{"compound": "Ce-doped α-Ga2O3 (R-3c) with 6.25% of the Ga sites substituted (2.6×10²¹ cm⁻³)", "system": "neutral dopants arranged periodically, fixed undoped r2SCAN cell, without spin-orbit interaction", "method": "HSE06 on r2SCAN geometries", "remark": "not checked against measurements", "total magnetic moment per dopant [Bohr magnetons]": 1, "site-projected magnetic moment of Ce [Bohr magnetons]": 0.93, "magnetization on the sites adjacent to Ce [Bohr magnetons]": -0.02}
{"compound": "dehydrated amorphous SiO2 with strained, exposed Si sites and 1.4 free OH/nm²", "system": "C atom (bonded to H, 2 C and Hf; one of 10 alike) of intact adsorbed HfCp2Cl2, θ = 0.69 nm⁻²", "method": "r2SCAN+rVV10", "remark": "one small patch, and a learned potential made the glass; the surface is metastable, as it has a lower form", "bond distance R(C–H) [Å]": 1.08, "r(C-C) [Å]": 1.42, "bond distance R(C–Hf) [Å]": 2.47, "vertical distance above the highest heavy atom of the adsorbate-free surface [Å]": 3.4}
{"compound": "diamond (C)", "system": "complex formed by a substitutional Al impurity and a vacancy, charge -2, spin 1/2, about C2h symmetry, nucleus: C with 4 C at 1.54 to 1.55 Å, 2.47 Å from the atom with the most spin, mean of 4 alike", "method": "r2SCAN on HSE06 geometries", "remark": "in a test radical the isotropic part was over 25% off the all-electron value", "¹³C isotropic hyperfine parameter a_iso [MHz]": 9.08, "¹³C anisotropic hyperfine parameter b (A∥ = a + 2b) [MHz]": 1.63}
{"compound": "amorphous Ga-Zn-O with Ga:Zn = 1:1", "system": "O atom (bonded to 2 Ga and 1 Zn; 2.96 Å from the defect) at an O vacancy (charge 0; the missing O was bonded to 2 Ga and 1 Zn; nearest metals Ga at 1.6 Å, Zn at 1.7 Å, Ga at 2.8 Å, Zn at 3.0 Å and Ga at 3.2 Å)", "method": "r2SCAN", "remark": "such values missed their lab check; a learned potential made the glass", "¹⁷O C_Q [MHz]": 5.00, "quadrupole asymmetry parameter η": 0.49}
{"compound": "a single Mg adatom at a close-packed step of Ta(110)", "method": "transition-state theory on RPBE with PBEsol's prefactor", "remark": "the same calculation in r2SCAN+rVV10 missed its lab check on barriers; only a scale, as the barrier is under 3 kT", "periphery-diffusion hopping rate per path along the foot of the step at 400 °C [s⁻¹]": 2.3e+11}
{"compound": "dissociation of adsorbed MoO2Br2 into adsorbed MoO2Br and Br on H-precovered Mo(321) (10.8 H atoms per nm²)", "system": "1.11 nm² surface supercell", "method": "harmonic transition-state theory on RPBE//rev-vdW-DF2", "remark": "the layer rearranges into a higher form than its reference, and a lower one may exist; may be too fast, as any rise to the separated fragments isn't counted", "base-10 logarithm of the reaction probability per incident gas molecule at 300 °C, if not blocked by the layer": 0.0}
{"compound": "gaseous NbBr2", "system": "name: niobium dibromide", "method": "binary-encounter-Bethe (BEB) theory on G0W0 levels//ωB97X-D3(BJ)", "remark": "not checked against measurements", "electron-impact total ionization cross section (TICS) at 70 eV [Å²]": 14.2, "electron-impact total ionization cross section (TICS) at 100 eV [Å²]": 13.2, "electron-impact total ionization cross section (TICS) at 200 eV [Å²]": 9.93, "electron-impact total ionization cross section (TICS) at 500 eV [Å²]": 5.60, "electron-impact total ionization cross section (TICS) at 1000 eV [Å²]": 3.34}
{"compound": "Ir(cod)(Cp)* + O* → Ir(cyclo[CCH2CH2CHCHCH2CH2CH])(Cp)* + OH* on Ir(100)", "system": "cod: 1,5-cyclooctadiene", "method": "harmonic transition-state theory on rev-vdW-DF2", "remark": "this method missed its lab check on barriers; a lower path, on which other bonds change too, may exist; a much lower path may exist", "log10 of the site-normalized forward rate constant in s⁻¹ at unit coverages, 200 °C": -6.1, "log10 of the site-normalized forward rate constant in s⁻¹ at unit coverages, 300 °C": -2.8, "log10 of the site-normalized forward rate constant in s⁻¹ at unit coverages, 400 °C": -0.5}
{"compound": "HfO2", "space_group": "Pca2_1", "system": "complex formed by Al substituting for Hf and Y substituting for Hf, charge -1, spin 1/2, about C1 symmetry, nucleus: Hf with 7 O at 2.06 to 2.22 Å, 3.58 Å from the atom with the most spin", "method": "r2SCAN on HSE06 geometries", "remark": "this charge is never the stable one; the electron may be partly the host's own", "spin density integrated over the atom's Voronoi cell [electrons]": -0.002}
{"compound": "Ga-site Sn with added F close to the a-HfO2/a-InGaZnO4 interface", "system": "at a depth of 2.9 Å in amorphous InGaZnO4 from interface 1", "method": "r2SCAN", "remark": "one site in one model; its depth differs with its charge; not checked against measurements", "ΔE of the passivation reaction with F2 molecules as reference, EF = midgap of a-InGaZnO4 (ΔE < 0 exothermic) [eV]": -2.32, "passivation reaction energy at the midgap Fermi level of amorphous InGaZnO4, HF consumed and 1/2 H2 formed (negative if exothermic) [eV]": 0.49}
{"compound": "SiH3Cl(ads) → SiH3(ads) + Cl(ads) on Si-terminated NbSi2(10-12) at an Cl precoverage of 9.1 nm⁻²", "system": "1.53 nm² surface supercell", "method": "harmonic transition-state theory on RPBE//rev-vdW-DF2", "remark": "the surface itself rearranges; the layer rearranges into a lower form than its reference; an adsorbed state may be short-lived; the layer has a lower arrangement that the search missed; the barrier may be too high, as the path starts above the reactants' lowest state; counts from the reactant's rearranged layer; the top may be too high, as its layer is in a higher form than the reactant's; the search may have missed a lower arrangement of the layer; may include a further rebuilding of the surface; the reactant is unbound in this method, so this means little", "log10 k_fwd (s⁻¹) at 200 °C": -23.7, "log10 k_fwd (s⁻¹) at 300 °C": -17.7, "log10 k_fwd (s⁻¹) at 400 °C": -13.5}
{"compound": "C vacancy with added 3 H near the interface of nitrided SiO2 on the polar faces of 4H-SiC", "system": "3.8 Å into 4H-SiC from interface 1, Si face (0001) of 4H-SiC against nitrided SiO2", "method": "HSE06", "remark": "one site in one model; not checked against measurements", "binding energy (positive if bound) relative to 3 separate atoms of interstitial H 4.9 Å into the 4H-SiC (Fermi level at the VBM of 4H-SiC) [eV]": 1.21, "binding energy (positive if bound) relative to 3 separate atoms of interstitial H 4.9 Å into the 4H-SiC (Fermi level at mid-gap of 4H-SiC) [eV]": 7.14, "binding energy (positive if bound) relative to 3 separate atoms of interstitial H 4.9 Å into the 4H-SiC (Fermi level at the CBM of 4H-SiC) [eV]": 2.75}
{"compound": "W", "space_group": "Im-3m", "system": "ordered alloy formed by replacing 1 out of every 16 W atoms with Zr, W15Zr (Pm-3m), neutral cell, [100] uniaxial tension with lateral and shear stresses relaxed", "method": "r2SCAN", "ε_trans (⊥ load, ⊥ [010]) at ε_axial = +1% [%]": -0.3, "ε_trans (⊥ load, ⊥ [010]) at ε_axial = +2.5% [%]": -0.6, "ε_trans (⊥ load, ⊥ [010]) at ε_axial = +5% [%]": -1.3, "ε_trans (⊥ load, ⊥ [010]) at ε_axial = +7.5% [%]": -2.0, "ε_trans (⊥ load, ⊥ [010]) at ε_axial = +10% [%]": -2.7, "ε_trans (⊥ load, ⊥ [010]) at ε_axial = +12.5% [%]": -3.4}
{"compound": "gas-phase abstraction Ti(CH3)2Cp2 + OH → Ti(CH2)(CH3)Cp2 + H2O", "method": "ωB97X-D3(BJ)", "reaction entropy change ΔS at 298 K and a pressure of 1 bar [J/(mol K)]": 13.2, "change in zero-point energy on reaction [kJ/mol]": -0.5}
{"compound": "Nb-N scission by HF at an oxidized Nb nitride surface (aqueous, cluster model NbO(OH)2-NHNbO(OH)2)", "system": "3 additional explicit waters, etchant concentration 1 mol/L, via initial coordination of the entering group to the metal", "method": "PBE0-D3(BJ)/SMD//B3LYP-D4", "remark": "this method missed its lab check; includes the metal's uptake of water; the metal may hold too few waters; forms with a further bridge, which can be much lower, were left out", "Gibbs free energy of the reactant complex relative to the separated reactants at 25 °C [kJ/mol]": -46.9, "ΔG_TS1 relative to the sum of the isolated reactants (Nb–F bond making, T = 25 °C) [kJ/mol]": -33.2, "ΔG of the first intermediate (bond unbroken, new non-aqua ligand on the metal) vs. separated reactants at 25 °C [kJ/mol]": -35.7, "Gibbs free energy change at 25 °C from the separated reactants to the second intermediate, with the bond intact and a new non-water ligand on the metal center [kJ/mol]": -78.8, "free energy of the third transition state (Nb-N bond breaking with hydrogen transfer) with respect to the isolated reactants at 25 °C [kJ/mol]": -51.6, "ΔG(separated reactants → product complex) at 25 °C [kJ/mol]": -131.3}
{"compound": "amorphous oxide with a metal composition of In:Ga:Zn = 1:3:6", "system": "O atom (bonded to 2 Ga and 2 Zn; 3.25 Å from the defect) at an O vacancy (charge +2; the missing O was bonded to 1 Ga and 3 Zn; nearest metals Zn at 1.7 Å, Ga at 2.3 Å, Ga at 2.6 Å, Zn at 2.8 Å and Zn at 2.8 Å)", "method": "r2SCAN", "remark": "not checked against measurements; a learned potential made the glass; includes a lasting rearrangement of the glass; without the cell's charged background, about 0.2 eV higher per unit of positive charge; with the core hole its sign may differ", "initial-state O 1s core-level binding energy shift relative to the O average in the defect-free film [eV]": 0.75, "O 1s BE shift (initial state only, same atom, defective minus pristine) [eV]": -0.30}